Computed values

compound; symmetry; system; theory; result
Mg3Au2Sn; P4/mmm; -; r²SCAN; bulk modulus K 70 GPa
Zr6O; P-31m; (11-20) surface; r²SCAN; surface energy γ 1.87 J/m2
Ti3VC4; Cmmm, orthorhombic; -; r²SCAN, for its lowest face; "surface formation energy per unit area 1.56 J/m2; work function Φ 4.15 eV"
spinel Ni2GeO4; -; ion: Li, by: interstitial, directions: 1; r²SCAN (on a learned potential's structures, which DFT didn't relax again where its forces were small, with any size correction from that potential's own relaxations); diffusion barrier of interstitial lithium along the most favourable path 0.3 eV